Computed values

Q: What does r2SCAN+D3(BJ)-ATM give for the point defect In_Zn (site 2 of 4) in Hg₃Zn₄Te₇ (#1) (1-in-8 replacement) (remark: doubtful)?
A: The substitution energy is 0.92 eV.

Q: What does r2SCAN+SOC give for the (001) surface of Sr2Pb (Pnma) (15.1 Å film) (remark: doubtful: it includes the strain energy of another functional's geometry)?
A: The surface energy per unit area is 0.53 J m⁻².